Calculated properties

According to MACE-MPA-0+D3(BJ) (machine-learned potential), ordered MoSSe0.5Te0.5 (space group Cm, No. 8) has a formation energy of -0.71 eV/atom.
According to PBEsol, iron(II) diphosphate (space group C2/m, No. 12) has a largest spin moment on one atom of 3.482 μB.